Simulation summary

crystal & space group & system & theory & volume [Å³ per atom] \\
\hline
Sn$_6$CuAg$_5$ & P$\bar{3}$m1 & - & SevenNet-l3i5 (machine-learned potential) & 23.2 \\
NiAlTa$_2$ & Pmm2 & at 8 GPa & PBEsol & 14.5 \\